Relaxed structures from a DFT study of AlHF2 adsorbed on Al-terminated NiAl(100)

They can include metastable forms and reference structures, such as a clean host or a free molecule. Learned potentials proposed many of the starting structures, and made any amorphous part.

A slab (Al49F2HNi36), relaxed in rev-vdW-DF2 with the first 48 atoms held:
88
Lattice="10.3862 0 0 -3.9947 9.5872 0 0 0 25" pbc="T T F"
Al 1.997 0.4 6
Al 5.992 1.198 6
Al -0.399 1.997 6
Al 3.595 2.796 6
Al 7.59 3.595 6
Al 1.198 4.394 6
Al 5.193 5.193 6
Al -1.198 5.992 6
Al 2.796 6.791 6
Al 6.791 7.59 6
Al 0.399 8.389 6
Al 4.394 9.188 6
Ni 0 0 7.44
Ni 3.995 0.799 7.44
Ni 7.989 1.598 7.44
Ni 1.598 2.397 7.44
Ni 5.593 3.196 7.44
Ni -0.799 3.995 7.44
Ni 3.196 4.794 7.44
Ni 7.19 5.593 7.44
Ni 0.799 6.392 7.44
Ni 4.794 7.19 7.44
Ni -1.598 7.989 7.44
Ni 2.397 8.788 7.44
Al 1.997 0.4 8.881
Al 5.992 1.198 8.881
Al -0.399 1.997 8.881
Al 3.595 2.796 8.881
Al 7.59 3.595 8.881
Al 1.198 4.394 8.881
Al 5.193 5.193 8.881
Al -1.198 5.992 8.881
Al 2.796 6.791 8.881
Al 6.791 7.59 8.881
Al 0.399 8.389 8.881
Al 4.394 9.188 8.881
Ni 0 0 10.321
Ni 3.995 0.799 10.321
Ni 7.989 1.598 10.321
Ni 1.598 2.397 10.321
Ni 5.593 3.196 10.321
Ni -0.799 3.995 10.321
Ni 3.196 4.794 10.321
Ni 7.19 5.593 10.321
Ni 0.799 6.392 10.321
Ni 4.794 7.19 10.321
Ni -1.598 7.989 10.321
Ni 2.397 8.788 10.321
Al 1.205 4.388 11.741
Al -1.206 5.996 11.741
Al 1.998 0.399 11.783
Al 5.992 1.221 11.769
Al -0.412 1.977 11.771
Al 3.604 2.79 11.778
Al 7.576 3.576 11.771
Al 5.193 5.193 11.783
Al 2.803 6.798 11.77
Al 6.782 7.595 11.778
Al 0.403 8.398 11.77
Al 4.415 9.196 11.769
Ni 0.791 6.38 13.142
Ni 1.566 2.424 13.201
Ni -0.798 3.996 13.169
Ni 3.184 4.798 13.239
Ni 7.227 5.573 13.201
Ni -1.59 7.98 13.239
Ni 2.429 8.837 13.201
Ni 4.031 0.756 13.291
Ni 7.973 1.573 13.335
Ni 5.576 3.218 13.348
Ni 4.74 7.207 13.291
Ni -3.968 9.581 13.348
Al 2.032 0.415 14.625
Al 5.96 1.23 14.636
Al -0.389 2.046 14.608
Al 3.53 2.801 14.591
Al 7.631 3.623 14.608
Al 1.168 4.417 14.601
Al 5.194 5.231 14.625
Al -1.166 5.973 14.601
Al 6.821 7.532 14.591
Al 4.436 9.17 14.635
Al 2.702 6.766 14.663
Al 0.412 8.292 14.663
F 5.958 0.836 16.426
F 4.074 9.017 16.426
Al 2.269 8.594 16.759
H 2.134 8.394 18.323

A slab (Al49F2HNi36), relaxed in rev-vdW-DF2 with the first 48 atoms held:
88
Lattice="10.3862 0 0 -3.9947 9.5872 0 0 0 25" pbc="T T F"
Al 1.997 0.4 6
Al 5.992 1.198 6
Al -0.399 1.997 6
Al 3.595 2.796 6
Al 7.59 3.595 6
Al 1.198 4.394 6
Al 5.193 5.193 6
Al -1.198 5.992 6
Al 2.796 6.791 6
Al 6.791 7.59 6
Al 0.399 8.389 6
Al 4.394 9.188 6
Ni 0 0 7.44
Ni 3.995 0.799 7.44
Ni 7.989 1.598 7.44
Ni 1.598 2.397 7.44
Ni 5.593 3.196 7.44
Ni -0.799 3.995 7.44
Ni 3.196 4.794 7.44
Ni 7.19 5.593 7.44
Ni 0.799 6.392 7.44
Ni 4.794 7.19 7.44
Ni -1.598 7.989 7.44
Ni 2.397 8.788 7.44
Al 1.997 0.4 8.881
Al 5.992 1.198 8.881
Al -0.399 1.997 8.881
Al 3.595 2.796 8.881
Al 7.59 3.595 8.881
Al 1.198 4.394 8.881
Al 5.193 5.193 8.881
Al -1.198 5.992 8.881
Al 2.796 6.791 8.881
Al 6.791 7.59 8.881
Al 0.399 8.389 8.881
Al 4.394 9.188 8.881
Ni 0 0 10.321
Ni 3.995 0.799 10.321
Ni 7.989 1.598 10.321
Ni 1.598 2.397 10.321
Ni 5.593 3.196 10.321
Ni -0.799 3.995 10.321
Ni 3.196 4.794 10.321
Ni 7.19 5.593 10.321
Ni 0.799 6.392 10.321
Ni 4.794 7.19 10.321
Ni -1.598 7.989 10.321
Ni 2.397 8.788 10.321
Al 5.201 5.186 11.742
Al 2.791 6.796 11.745
Al 2.017 0.409 11.759
Al 5.999 1.199 11.781
Al -0.406 2.022 11.767
Al 3.587 2.783 11.763
Al 7.597 3.591 11.783
Al 1.184 4.381 11.771
Al -1.198 5.986 11.786
Al 6.794 7.59 11.765
Al 0.396 8.388 11.774
Al 4.392 9.196 11.769
Ni 0.032 0.044 13.184
Ni 5.56 3.217 13.211
Ni 3.199 4.796 13.17
Ni 0.835 6.374 13.22
Ni 4.795 7.177 13.154
Ni 4.022 0.796 13.305
Ni 8.024 1.563 13.303
Ni 1.583 2.377 13.299
Ni 7.179 5.596 13.257
Ni -1.646 8.004 13.254
Ni 2.394 8.779 13.251
Ni -0.812 4.009 13.36
Al 2.041 0.38 14.624
Al 6.014 1.211 14.623
Al -0.411 2.014 14.637
Al 3.594 2.834 14.598
Al 7.529 3.598 14.604
Al 1.244 4.413 14.608
Al 5.161 5.21 14.596
Al -1.195 6.037 14.626
Al 2.831 6.773 14.601
Al 0.409 8.345 14.596
Al 4.41 9.098 14.634
Al 6.723 7.573 14.661
H 1.758 0.26 16.294
F -0.357 1.586 16.42
Al 6.444 9.36 16.652
F 6.396 9.158 18.303

A slab (Al49F2HNi36), relaxed in rev-vdW-DF2 with the first 48 atoms held:
88
Lattice="10.3862 0 0 -3.9947 9.5872 0 0 0 25" pbc="T T F"
Al 1.997 0.4 6
Al 5.992 1.198 6
Al -0.399 1.997 6
Al 3.595 2.796 6
Al 7.59 3.595 6
Al 1.198 4.394 6
Al 5.193 5.193 6
Al -1.198 5.992 6
Al 2.796 6.791 6
Al 6.791 7.59 6
Al 0.399 8.389 6
Al 4.394 9.188 6
Ni 0 0 7.44
Ni 3.995 0.799 7.44
Ni 7.989 1.598 7.44
Ni 1.598 2.397 7.44
Ni 5.593 3.196 7.44
Ni -0.799 3.995 7.44
Ni 3.196 4.794 7.44
Ni 7.19 5.593 7.44
Ni 0.799 6.392 7.44
Ni 4.794 7.19 7.44
Ni -1.598 7.989 7.44
Ni 2.397 8.788 7.44
Al 1.997 0.4 8.881
Al 5.992 1.198 8.881
Al -0.399 1.997 8.881
Al 3.595 2.796 8.881
Al 7.59 3.595 8.881
Al 1.198 4.394 8.881
Al 5.193 5.193 8.881
Al -1.198 5.992 8.881
Al 2.796 6.791 8.881
Al 6.791 7.59 8.881
Al 0.399 8.389 8.881
Al 4.394 9.188 8.881
Ni 0 0 10.321
Ni 3.995 0.799 10.321
Ni 7.989 1.598 10.321
Ni 1.598 2.397 10.321
Ni 5.593 3.196 10.321
Ni -0.799 3.995 10.321
Ni 3.196 4.794 10.321
Ni 7.19 5.593 10.321
Ni 0.799 6.392 10.321
Ni 4.794 7.19 10.321
Ni -1.598 7.989 10.321
Ni 2.397 8.788 10.321
Al 5.984 1.183 11.741
Al 4.38 9.172 11.744
Al 1.989 0.395 11.76
Al -0.398 2.022 11.752
Al 3.59 2.803 11.757
Al 7.61 3.616 11.757
Al 1.197 4.411 11.783
Al 5.204 5.194 11.764
Al -1.186 5.998 11.788
Al 2.781 6.778 11.803
Al 6.8 7.583 11.768
Al 0.397 8.366 11.776
Ni 7.978 1.583 13.148
Ni 10.337 0.022 13.171
Ni 3.977 0.81 13.199
Ni 5.628 3.181 13.164
Ni 4.816 7.185 13.219
Ni 1.598 2.382 13.254
Ni -0.784 4.034 13.309
Ni 3.208 4.785 13.272
Ni 7.193 5.602 13.308
Ni -1.601 7.993 13.286
Ni 2.379 8.766 13.252
Ni 0.812 6.393 13.464
Al 1.939 0.416 14.602
Al 6.017 1.212 14.57
Al -0.451 1.975 14.575
Al 3.662 2.76 14.586
Al 7.588 3.543 14.59
Al 1.247 4.281 14.619
Al 5.214 5.146 14.613
Al 6.754 7.651 14.604
Al 0.372 8.52 14.616
Al 4.376 9.214 14.591
Al -1.268 6.008 14.654
Al 2.955 6.818 14.717
Al 1.022 6.492 16.31
H 0.487 8.235 16.303
F 1.166 4.584 16.422
F -0.821 6.131 16.451

A slab (Al49F2HNi36), relaxed in rev-vdW-DF2 with the first 48 atoms held:
88
Lattice="10.3862 0 0 -3.9947 9.5872 0 0 0 25" pbc="T T F"
Al 1.997 0.4 6
Al 5.992 1.198 6
Al -0.399 1.997 6
Al 3.595 2.796 6
Al 7.59 3.595 6
Al 1.198 4.394 6
Al 5.193 5.193 6
Al -1.198 5.992 6
Al 2.796 6.791 6
Al 6.791 7.59 6
Al 0.399 8.389 6
Al 4.394 9.188 6
Ni 0 0 7.44
Ni 3.995 0.799 7.44
Ni 7.989 1.598 7.44
Ni 1.598 2.397 7.44
Ni 5.593 3.196 7.44
Ni -0.799 3.995 7.44
Ni 3.196 4.794 7.44
Ni 7.19 5.593 7.44
Ni 0.799 6.392 7.44
Ni 4.794 7.19 7.44
Ni -1.598 7.989 7.44
Ni 2.397 8.788 7.44
Al 1.997 0.4 8.881
Al 5.992 1.198 8.881
Al -0.399 1.997 8.881
Al 3.595 2.796 8.881
Al 7.59 3.595 8.881
Al 1.198 4.394 8.881
Al 5.193 5.193 8.881
Al -1.198 5.992 8.881
Al 2.796 6.791 8.881
Al 6.791 7.59 8.881
Al 0.399 8.389 8.881
Al 4.394 9.188 8.881
Ni 0 0 10.321
Ni 3.995 0.799 10.321
Ni 7.989 1.598 10.321
Ni 1.598 2.397 10.321
Ni 5.593 3.196 10.321
Ni -0.799 3.995 10.321
Ni 3.196 4.794 10.321
Ni 7.19 5.593 10.321
Ni 0.799 6.392 10.321
Ni 4.794 7.19 10.321
Ni -1.598 7.989 10.321
Ni 2.397 8.788 10.321
Al 0.417 8.389 11.749
Al 1.976 0.384 11.754
Al 5.99 1.206 11.755
Al -0.402 1.993 11.784
Al 3.611 2.806 11.767
Al 7.578 3.605 11.774
Al 1.192 4.392 11.754
Al 5.202 5.218 11.796
Al -1.211 5.974 11.768
Al 2.818 6.8 11.767
Al 6.784 7.57 11.795
Al 4.392 9.185 11.767
Ni 3.945 0.778 13.165
Ni 7.988 1.605 13.25
Ni 1.619 2.392 13.218
Ni 3.175 4.797 13.208
Ni 0.811 6.4 13.175
Ni -1.556 7.961 13.201
Ni 5.609 3.252 13.318
Ni -0.824 3.969 13.255
Ni 2.428 8.785 13.287
Ni 6.357 9.579 13.269
Ni 7.21 5.552 13.373
Ni 4.777 7.265 13.355
Al 5.895 1.192 14.503
Al 2.012 0.365 14.594
Al 3.579 2.79 14.608
Al 1.194 4.412 14.589
Al 5.142 5.236 14.632
Al -1.134 5.992 14.609
Al 2.758 6.764 14.612
Al 6.848 7.599 14.618
Al 0.407 8.389 14.602
Al -0.266 2.019 14.679
Al 7.605 3.54 14.688
Al 4.374 9.259 14.685
F 8.234 0.114 16.491
F 7.659 3.074 16.493
Al 8.975 1.794 16.923
H 9.058 1.807 18.505

A slab (Al49F2HNi36), relaxed in rev-vdW-DF2 with the first 48 atoms held:
88
Lattice="10.3862 0 0 -3.9947 9.5872 0 0 0 25" pbc="T T F"
Al 1.997 0.4 6
Al 5.992 1.198 6
Al -0.399 1.997 6
Al 3.595 2.796 6
Al 7.59 3.595 6
Al 1.198 4.394 6
Al 5.193 5.193 6
Al -1.198 5.992 6
Al 2.796 6.791 6
Al 6.791 7.59 6
Al 0.399 8.389 6
Al 4.394 9.188 6
Ni 0 0 7.44
Ni 3.995 0.799 7.44
Ni 7.989 1.598 7.44
Ni 1.598 2.397 7.44
Ni 5.593 3.196 7.44
Ni -0.799 3.995 7.44
Ni 3.196 4.794 7.44
Ni 7.19 5.593 7.44
Ni 0.799 6.392 7.44
Ni 4.794 7.19 7.44
Ni -1.598 7.989 7.44
Ni 2.397 8.788 7.44
Al 1.997 0.4 8.881
Al 5.992 1.198 8.881
Al -0.399 1.997 8.881
Al 3.595 2.796 8.881
Al 7.59 3.595 8.881
Al 1.198 4.394 8.881
Al 5.193 5.193 8.881
Al -1.198 5.992 8.881
Al 2.796 6.791 8.881
Al 6.791 7.59 8.881
Al 0.399 8.389 8.881
Al 4.394 9.188 8.881
Ni 0 0 10.321
Ni 3.995 0.799 10.321
Ni 7.989 1.598 10.321
Ni 1.598 2.397 10.321
Ni 5.593 3.196 10.321
Ni -0.799 3.995 10.321
Ni 3.196 4.794 10.321
Ni 7.19 5.593 10.321
Ni 0.799 6.392 10.321
Ni 4.794 7.19 10.321
Ni -1.598 7.989 10.321
Ni 2.397 8.788 10.321
Al 0.389 8.389 11.75
Al 1.981 0.399 11.759
Al 6.008 1.213 11.77
Al -0.409 1.977 11.795
Al 3.601 2.799 11.752
Al 7.6 3.583 11.776
Al 1.181 4.386 11.766
Al 5.19 5.192 11.78
Al -1.195 5.983 11.755
Al 2.814 6.805 11.756
Al 6.792 7.593 11.764
Al 4.399 9.208 11.794
Ni 3.988 0.797 13.178
Ni 1.618 2.393 13.208
Ni 3.16 4.795 13.224
Ni 7.181 5.583 13.236
Ni 0.839 6.411 13.184
Ni -1.62 8.005 13.246
Ni 2.361 8.811 13.213
Ni 5.614 3.208 13.256
Ni -0.823 3.954 13.315
Ni 4.837 7.197 13.262
Ni 6.411 9.529 13.329
Ni 7.98 1.633 13.384
Al -1.131 6.018 14.508
Al 2.034 0.418 14.608
Al 5.933 1.194 14.612
Al -0.343 1.964 14.632
Al 3.596 2.778 14.585
Al 1.2 4.398 14.609
Al 2.787 6.823 14.589
Al 0.383 8.392 14.603
Al 4.355 9.169 14.619
Al 7.573 3.65 14.683
Al 5.062 5.173 14.655
Al 6.819 7.526 14.691
H 6.957 7.144 16.367
F 7.537 4.138 16.482
Al 6.276 5.488 16.816
F 6.268 5.618 18.474
